Calculated properties

crystal  space group  case  method  remark  result
HCdOF  Pmn21  -  RPA@r2SCAN  -  formation energy per atom -1.63 eV/atom
CdI2  -  sheet  DFT-LDA  -  calculated lowest direct bandgap 2.597 eV
SrIr2Si2  I4/mmm  +3% uniaxial strain along [100]  r²SCAN  -  cell volume per atom 18.1 Å³ per atom
vanadium(IV) oxide  C2/m  -  HISS  -  largest single-site spin moment (m<sub>max</sub>) 0.883 Bohr magnetons
Ru<sub>2</sub>NbTi<sub>3</sub>  P4/mmm  -  HSE  -  cell volume per atom 15.3 Å³ per atom
CoW  Pm-3m  -  GGA-PBEsol  not the ground state  largest single-site spin moment (m<sub>max</sub>) 1.244 Bohr magnetons
Mn<sub>2</sub>BaGe<sub>2</sub>  I4/mmm  spins alternating (001) planes  vdW-DF2  -  magnetic moment per atom 0.00 Bohr magnetons per atom
RuW<sub>2</sub>Ta<sub>2</sub>  I4/mmm  -  PET-OMat-S (machine-learned potential)  -  elastic tensor component C<sub>44</sub> 101.4 GPa; VRH Poisson's ratio 0.322; longitudinal sound velocity v<sub>l</sub> (polycrystalline) 4.841 km/s; polycrystalline transverse sound velocity 2.483 km/s; θ<sub>D</sub> from elastic constants 325.3 K